Computed values

HSE06+D3 gives monoclinic antimony pentachloride (space group P21/c, #14) a computed bandgap of 3.17 eV.
HSE06+BSE gives H4Hg2N2BrCl (space group Pmm2) (+1.2% biaxial strain in the (001) plane) a refractive index n at 589 nm with electron-hole interaction of 2.134.
HSE12s gives monoclinic Au4Ag2Cd3 (space group C2/m, #12) (under biaxial strain of -1.6% in the (010) plane) a computed bandgap of 0.00 eV.
r2SCAN predicts that tetragonal Pb2Cd3SeTe4 (space group I4mm, #107) (P = 6 GPa) has a change in cell volume of -9.582 %.
PET-OMAD-S (machine-learned potential) predicts that HfMoNb (space group P4/nmm) (remark: without LO-TO splitting) has a highest phonon wavenumber at q = 0 (without LO–TO splitting) of 231 cm⁻¹.
vdW-DF-cx gives tetragonal MnPt9Au2 (space group P4/mmm, #123) a magnetization M of 0.37 Bohr magnetons per atom.
r2SCAN+D3(BJ) gives MnO4 (space group P2/m) (spins alternating (001) planes) (remark: doubtful: it includes the strain energy of another functional's geometry) an energy difference ΔE with respect to the ferromagnetically initialised state of 425.7 meV per Mn atom.
LDA predicts that tetragonal WPt4 (space group I4/m, #87) (under biaxial strain of +1.2% in the (110) plane) has an electronic DOS in a window of about ±0.2 eV centered on the Fermi energy of 0.870 states/eV per atom.
rev-vdW-DF2 gives Ag2RuBr6 (space group R-3) a magnetization M of 0.20 Bohr magnetons per atom.
PBEsol predicts that CsRb3P2F10 (space group Pmm2) (remark: without LO-TO splitting) has a highest phonon wavenumber at q = 0 (without LO–TO splitting) of 713 cm⁻¹.
CAM-B3LYP predicts that trigonal Li2Nb2Se3S (space group P3m1, #156) has a computed smallest direct gap of 3.967 eV.
r2SCAN predicts that rhombohedral VMn2GaO6 (space group R3, #146) (under biaxial strain of -1.6% in the (0001) plane) has a mean atomic volume of 9.9 Å3/atom.
PET-OMAD-S (machine-learned potential) gives hexagonal Hf6GaSi (space group P-6m2, #187) a G_H of 33.48 GPa, a Hill-averaged Young's modulus of 91.56 GPa, an elastic stiffness c11 of 151.1 GPa, an elastic stiffness c12 of 120.4 GPa, an elastic stiffness c13 of 76.49 GPa and an elastic stiffness c33 of 186.7 GPa.
PET-OMat-S (machine-learned potential) predicts that Co3Cu (space group P-6m2) (-1.6% biaxial strain in the (0001) plane) has a strain-induced change in total energy of 7.208 meV/atom and a mean in-plane stress σ_∥ (positive = tensile) of -6.670 GPa.
PBEsol gives orthorhombic Ag3CuIn2 (space group Amm2, #38) an a of 4.577 Å, a cell length b of 3.106 Å, a unit cell dimension c of 14.70 Å, a mass per unit volume of 9.804 g cm⁻³ and an average nearest-neighbour interatomic distance of 2.835 Å.
DD-r2SCANH gives orthorhombic C7H9N (space group Fdd2, #43) (P = 1.5 GPa) a computed bandgap of 6.89 eV.